Calculations on a Si dangling bond (backed by three O) near the interface of nitrided SiO2 on Si(001) (5.8 Å into the amorphous SiO2 from interface 1, total charge 0, reaction: Si• + H2 → Si-H + H) with r²SCAN+rVV10 + transition-state theory with a kT/h prefactor (remark: one path at one site in one model; the same calculation in HSE06 missed its lab check) yield a log10 of the forward rate constant (s⁻¹) from the ZPE-corrected barrier at 125 °C of 10.2 and a log10 of the forward rate constant (s⁻¹) from the ZPE-corrected barrier at 400 °C of 11.5.
With r²SCAN + transition-state theory with a kT/h prefactor, we obtain for the •Si≡C3 defect near the SiO2/4H-SiC(11-20) interface (0.8 Å into the 4H-SiC from interface 2, total charge 0, reaction: Si-H → H in one of that atom's back bonds) (remark: one path at one site in one model; an end point may not be fully relaxed; the same calculation in HSE06 missed its lab check) a log10 of the forward rate constant (s⁻¹) from the ZPE-corrected barrier at 125 °C of -29.2 and a log10 of the forward rate constant (s⁻¹) from the ZPE-corrected barrier at 400 °C of -11.8.